Calculated properties

Formula & Space group & System & Method & Remark & Result \\
\hline
CsCl-type NiMn & - & gold dopant on a nickel site ($\mathrm{Au_{Ni}}$), 1 in every 16 substituted & BLYP & - & density of states within about 0.4 eV of the Fermi level 0.833 states/eV per atom; spin polarisation near the Fermi level -46.92 %; net spin moment of the cell 67.59 μB; largest spin moment on one atom 3.417 μB \\
CaSe2O5 & C2/c & (001) surface, 8.0 Å film & r²SCAN & - & ionization energy 6.62 eV \\
CaMgCu (1 0 0) & Pbcm, #57 & 5.7 Å slab & HSE & - & density of states within about 0.2 eV of the Fermi level 0.516 states/eV per atom \\
Sr2ZrMnO6 & Fm-3m & S substituting for O, 1 in 24 & PBEsol+DMFT & not the ground state & largest lasting moment of a d shell in the paramagnet 2.959 μB; largest instantaneous moment of a d shell 3.158 μB \\
NiAlS2 & I-42d & (110) surface, 7.3 Å film & HSEsol & - & calculated band gap 2.53 eV \\
TaMnCo$_{2}$ (1 1 0) & Fm$\bar{3}$m, #225 & 6.2 Å slab & HISS & doubtful: it includes the strain energy of another functional's geometry & surface energy 2.68 J/m² \\
Zn2Ga2Al3 & C2/m & (100) surface, 22.8 Å film & HSE03 & - & calculated band gap 0.00 eV \\
Fe$_{5}$Ni$_{7}$ (1 0 0) & C2/m, #12 & 10.5 Å slab & GGA-PBEsol & - & work function 4.74 eV \\
D03 Fe$_{3}$Ge & - & - & MGGAC & doubtful & net spin moment of the cell 29.76 μB \\
ordered Mg$_{0.5}$Hg$_{0.5}$O & R$\bar{3}$m, #166 & silver dopant on a mercury site ($\mathrm{Ag_{Hg}}$), 1 in every 13 substituted & GGA-PBEsol & doubtful: the moment doesn't fit the electron count, so bands are partly filled on this k-mesh & net spin moment of the cell 0.828 μB; largest spin moment on one atom 0.173 μB \\
Pb$_{8}$S$_{5}$SeTe$_{2}$ & P2/m, #10 & neutral sulfur-site vacancy ($\mathrm{V_{S}}$) (site 3 of 3), 32-atom simulation cell, with respect to the elemental phases & r2SCAN+SOC & doubtful: it includes the strain energy of another functional's geometry & formation energy 2.21 eV \\
LiPtSn & F-43m & - & r2SCAN-L & - & density of states within about 0.4 eV of the Fermi level 0.463 states/eV per atom \\
Ba$_{5}$Zn$_{4}$Ga (1 1 0) & P4/mmm, #123 & 11.3 Å slab & HISS & - & work function 2.47 eV \\
HfNbPtS6 & P3m1 & - & rev-vdW-DF2 & - & density of states within about 0.4 eV of the Fermi level 0.257 states/eV per atom \\
ScPdIn$_{2}$ (0 0 1) & Cmcm, #63 & 14.5 Å slab & HSE & - & calculated band gap 0.00 eV \\
La2Ir3RhSi4 & P-4m2 & neutral Ir-on-Rh antisite, 40-atom cell, from the pure elements & HSE & doubtful: it includes the strain energy of another functional's geometry & formation energy 0.16 eV \\
In$_{2}$Te$_{3}$ (indium(III) telluride) & R$\bar{3}$c, #167 & (10$\bar{1}$1) slab, 9.2 Å slab & rMS-RPBEl & doubtful: it includes the strain energy of another functional's geometry & surface energy -0.08 J/m² \\
HfPd$_{4}$Al$_{3}$ (11$\bar{2}$0) & R$\bar{3}$m, #166 & 6.6 Å slab & HSE & - & density of states within about 0.2 eV of the Fermi level 0.328 states/eV per atom \\
ordered CaSe$_{0.8}$Te$_{0.2}$ (0 0 1) & I4/m, #87 & 11.9 Å slab & optB86b-vdW & - & electron affinity 2.84 eV \\
Ba$_{3}$Ru$_{2}$O$_{7}$ & I4/mmm, #139 & neutral barium-site vacancy ($\mathrm{V_{Ba}}$) (12-fold site), 24-atom supercell & r²SCAN & doubtful & net spin moment of the cell 9.99 μB \\
Y2PtNiC & P4/mmm & neutral Pt vacancy, 30-atom cell, from the pure elements & DFT-LDA & doubtful: it includes the strain energy of another functional's geometry & formation energy 2.09 eV \\
MgIn$_{4}$Ga$_{4}$ & I4/mmm, #139 & - & HSE & doubtful & density of states within about 0.2 eV of the Fermi level 0.334 states/eV per atom \\
SrLaPt$_{2}$P$_{2}$ & P$\bar{3}$m1, #164 & neutral lanthanum-site vacancy ($\mathrm{V_{La}}$), 24-atom simulation cell, with respect to the elemental phases & r²SCAN & - & formation energy 5.72 eV \\
GaAlAsSb & Cm & Mg substituting for Ga (site 1 of 3), 1 in 9 & r²SCAN & - & calculated widest gap near the Fermi level 0.944 eV; calculated gap between filled and empty levels 0.000 eV \\